FeTaS4 (P-6m2), (0001)-plane biaxial strain: +4.5% by DFT (LDA) -> net magnetic moment μ 0.24 Bohr magnetons per atom
NaMn3O6F (R-3) by DFT (r2SCAN) -> net magnetic moment μ 0.82 Bohr magnetons per atom